compound, system, theory, remark, 0 K thermochemical threshold energy [eV]
electron-impact fragmentation of CoI(CO)3 gas into the anion CoI(CO)2⁻ and the cation CO⁺, -, PBE0-D3(BJ)//ωB97X-D3(BJ), not checked against measurements; a ground state's spin is unsure, 13.16
gas-phase dissociative electron attachment e⁻ + SnMe4 → SnMe3⁻ + CH3, -, ωB97M-V//ωB97X-D3(BJ), not checked against measurements, 1.44
the gas-phase dissociative electron attachment e⁻ + GeMe2F → GeMe2 + F⁻, -, B2GP-PLYP-D3(BJ)//ωB97X-D3(BJ), not checked against measurements; a structure keeps a stray imaginary mode, 1.02
the gas-phase dissociative electron attachment e⁻ + HfCl4(OH2) → HfCl3(OH2)⁻ + Cl, -, B2GP-PLYP-D3(BJ)//ωB97X-D3(BJ), not checked against measurements, 4.07
ionizing electron–Ni(PF3) collision yielding PF3⁺ + Ni + 2e in the gas phase, -, CCSD(T)//ωB97X-D3(BJ), not checked against measurements; some of this molecule's thresholds have a large triples correction, 13.13
loss of O⁻ from MoO2S on gas-phase electron attachment to leave neutral MoOS, -, CCSD(T)//ωB97X-D3(BJ), not checked against measurements; some of this molecule's thresholds have a large triples correction, 4.54
S(O)H⁺ + H + 2e⁻ channel in electron ionization of gaseous S(O)H2, -, CCSD(T)//ωB97X-D3(BJ), not checked against measurements, 12.31
gas-phase ion-pair formation e⁻ + GaMe3(OH2) → GaMe3⁻ + H2O⁺ + e⁻, -, B2GP-PLYP-D3(BJ)//ωB97X-D3(BJ), not checked against measurements, 13.04
electron-impact fragmentation of TaF5(PH3) gas into the anion TaF5⁻ and the cation PH3⁺, -, r2SCAN-D4//ωB97X-D3(BJ), not checked against measurements, 9.20
gas-phase dissociative ionization e⁻ + Se(vinyl)Cl → Se(vinyl)⁺ (rearranged) + Cl + 2 e⁻, -, ωB97M-V//ωB97X-D3(BJ), not checked against measurements; a ground state's spin is unsure, 11.08
electron-induced heterolytic cleavage WO2I → WOI⁺ + O⁻ in the gas phase, -, CCSD(T)//ωB97X-D3(BJ), not checked against measurements; some of this molecule's thresholds have a large triples correction, 13.88
gas-phase ion-pair formation e⁻ + BCl2(dmae) → BCl(dmae)⁺ + Cl⁻ + e⁻, dmae: 2-dimethylaminoethoxo, r2SCAN-D4//ωB97X-D3(BJ), not checked against measurements, 5.85
electron-induced heterolytic cleavage Mg(CF3)Cl → Mg(CF3)⁺ + Cl⁻ in the gas phase, -, B2GP-PLYP-D3(BJ)//ωB97X-D3(BJ), not checked against measurements, 8.71
BH⁻ formation through loss of neutral NH3 in DEA to gaseous BH(NH3), -, r2SCAN-D4//ωB97X-D3(BJ), not checked against measurements; a ground state's spin is unsure, 0.62
the gas-phase dissociative ionization e⁻ + Ga(CH2Ph)Cl2 → Ga(CH2Ph)Cl + Cl⁺ + 2 e⁻, -, PBE0-D3(BJ)//ωB97X-D3(BJ), not checked against measurements, 17.18
the gas-phase dissociative ionization e⁻ + Se(NH2) → Se + NH2⁺ + 2 e⁻, -, r2SCAN-D4//ωB97X-D3(BJ), not checked against measurements, 13.82
the gas-phase ion-pair formation e⁻ + RhCp(CO) → RhCp⁻ + CO⁺ + e⁻, -, r2SCAN-D4//ωB97X-D3(BJ), not checked against measurements; a ground state's spin is unsure, 15.38
CoI⁻ + I dissociation channel of electron attachment to an isolated CoI2 molecule, -, CCSD(T)//ωB97X-D3(BJ), not checked against measurements; a ground state's spin is unsure, 1.45
RuCl3⁻ + Cl dissociation channel of electron attachment to an isolated RuCl4 molecule, -, ωB97M-V//ωB97X-D3(BJ), not checked against measurements; a ground state's spin is unsure, -1.47
gas-phase electron-impact dissociative ionization e + SnH3(NiPr2) → SnH3⁺ + NiPr2 + 2e, -, PBE0-D3(BJ)//ωB97X-D3(BJ), not checked against measurements, 9.99
ZnF⁻ + F dissociation channel of electron attachment to an isolated ZnF2 molecule, -, r2SCAN-D4//ωB97X-D3(BJ), not checked against measurements, 3.20
gas-phase dissociative ionization e⁻ + HfCl3(OiPr) → HfCl2(OiPr)⁺ + Cl + 2 e⁻, -, B2GP-PLYP-D3(BJ)//ωB97X-D3(BJ), not checked against measurements, 12.26
loss of F⁻ from C4F10 on gas-phase electron attachment to leave neutral CF3CFCF2CF3, parent molecule: decafluorobutane, PBE0-D3(BJ)//ωB97X-D3(BJ), not checked against measurements, 1.48
gas-phase dissociative electron attachment e⁻ + SnMe2(vinyl) → SnMe2⁻ + C2H3, -, CCSD(T)//ωB97X-D3(BJ), not checked against measurements, 1.25